Computed values

Task: estimate the r²SCAN+rVV10 result for monoclinic Ti2TeSe3 (Pm).
Answer: bulk modulus B0 33 GPa

Q: What does r²SCAN give for hexagonal Sn2Rh4LaCa (P-6m2)?
A: The bulk modulus B0 is 72 GPa.

Task: estimate the r²SCAN+rVV10 result for orthorhombic PrTe2Se (Cmcm).
Answer: bulk modulus B0 48 GPa

Task: estimate the r²SCAN result for YScO3 (Ibca).
Answer: bulk modulus B0 162 GPa